Calculated properties

1. Pca2₁ HfO2 with 6.25% Al on cation sites and 3.12% H on anion sites, fully relaxed, single Hf30Al2O62H2 SQS: r2SCAN+rVV10 effective coordination number of H 2.9, d_mean(H), bond length 2.030 angstrom